compound, symmetry, theory, lowest zone-center optical phonon frequency (negative if imaginary) [cm-1], average high-frequency dielectric constant, n∞ (orientational average), extraordinary minus ordinary refractive index
Sr2LuPO6, Fm-3m, PBEsol, 51.64, 4.157, 2.039, 0.000